DFT-r2SCAN predicts that Fe4AlSn in F-43m has a volume of 14.2 Å³ per atom.